| compound | space group | system | method | remark | energy of substitution [eV] |
|---|---|---|---|---|---|
| Zr6FeGa2 | P-62m | Pb substituting for Ga, 1 in 6 | OFR2 | doubtful: it includes the strain energy of another functional's geometry | 0.53 |
| Ba2Sc2O5 | Pbam | Sr substituting for Ba, 1 in 8 | HSE | doubtful: it includes the strain energy of another functional's geometry | 0.03 |